Calculated properties

MS2 predicts that a neutral Ge-on-Si antisite (next to 2 Ge and 2 Si) in Si2GeSn [I212121] (32-atom cell, from the pure elements) (remark: doubtful: it includes the strain energy of another functional's geometry) has an E_form of -0.06 eV. DFT-PBEsol gives the neutral germanium vacancy (site 4 of 8) in yttrium iron germanide (Y4FeGe8) [Pmm2, no. 25] (26 atoms per supercell, pure elements as reference) an E_form of 1.88 eV. DFT-HSE06 predicts that the neutral aluminum vacancy (next to 1 As and 3 P) in AlAsIn2P2 [Cm, no. 8] (36 atoms per supercell, pure elements as reference) (remark: doubtful: it includes the strain energy of another functional's geometry) has an E_form of 4.22 eV. DFT-HSE06 gives the neutral nitrogen vacancy (site 3 of 8) in indium gallium aluminum nitride (In4GaAl3N8) [Cm, no. 8] (32 atoms per supercell, pure elements as reference) (remark: doubtful: it includes the strain energy of another functional's geometry) an E_form of 4.07 eV.